{"formula": "thermal ALD of Ir on Ir(211) from Ir(acac)3, then N2H4", "case": "doses: 10 Pa for 2 s then 100 Pa for 10 s, with 5 s purges, acac: acetylacetonate", "xc": "a mean-field microkinetic model on r2SCAN+rVV10//rev-vdW-DF2 (worse than guessing on published processes)", "remark": "this model missed its lab check; every site acts as a step edge in the model; the model has no sink for the precursor's carbon, so any that stays limits growth; no growth of Ir, with solid C favoured; that may be false, as this functional puts deposition too far uphill", "net Ir GPC at 100 °C [atoms/nm²]": 0.00, "net Ir GPC at 200 °C [atoms/nm²]": 0.023}